DFT results

Q: What does a mean-field microkinetic model on rev-vdW-DF2 (worse than guessing on published processes) give for thermal ALD of Ir on Ir(111) from Ir(acac)3, then HCOOH (doses: 10 Pa for 2 s then 100 Pa for 10 s, with 5 s purges, acac: acetylacetonate) (remark: this model missed its lab check; the model has no sink for the precursor's carbon, so any that stays limits growth; no growth of Ir, with solid C favoured; that may be false, as this functional puts deposition too far uphill)?
A: The net growth per cycle (GPC) of Ir at 100 °C is 0.00 atoms/nm² and the net growth per cycle (GPC) of Ir at 200 °C is 0.00 atoms/nm².

Task: estimate the a mean-field microkinetic model on r²SCAN+rVV10//rev-vdW-DF2 (worse than guessing on published processes) result for the CpIr(CO)2/SiH2Cl2 thermal ALD process for IrSi on Si-terminated IrSi(011) (b < a < c) (doses: 10 Pa for 2 s then 100 Pa for 10 s, with 5 s purges) (remark: this model missed its lab check; growth from the precursor alone may be false; the precursor already loosens a ligand as it lands; the model has no sink for the precursor's carbon, so any that stays limits growth; some by-products' volatility is assumed; self-limited growth, with solid C favoured).
Answer: net growth per cycle (GPC) of Ir at 400 °C 2.4 atoms/nm² and net growth per cycle (GPC) of Si at 400 °C 2.8 atoms/nm²